Simulation summary

| formula | space group | case | theory | remark | result |
|---|---|---|---|---|---|
| 2H-copper indium oxide | P63/mmc | - | r2SCAN+D3(BJ) | - | calculated band gap 0.70 eV |
| SrZrO3 | Pnma | -1.5% uniaxial strain along [010] | PBEsol | - | mean electron effective mass 0.67 m_e |
| Pb2SnTiO6 | P4/mmm | - | revPBE | doubtful | hole mass (harmonic mean over directions) 1.504 m_e |
| 1T-hafnium disulfide | - | - | vdW-DF2 | - | volume 24.4 Å³/atom |